DFT results

Calculations on an O vacancy in amorphous InGaZnO4 of low density (5.24 g/cm³) (168-atom sample no. 8) with HSE06 (relaxed in HSE06) + transition-state theory with r2SCAN prefactors (remark: a learned potential made the glass; not checked against measurements) yield a log10 of the defect's diffusivity in cm²/s (at 100 °C, Fermi level at the conduction band minimum, with trapping at charge 0) of -24.7, a log10 of the defect's diffusivity in cm²/s (at 200 °C, Fermi level at the conduction band minimum, with trapping at charge 0) of -19.7, a log10 of the defect's diffusivity in cm²/s (at 300 °C, Fermi level at the conduction band minimum, with trapping at charge 0) of -16.4 and a log10 of the defect's diffusivity in cm²/s (at 400 °C, Fermi level at the conduction band minimum, with trapping at charge 0) of -14.2.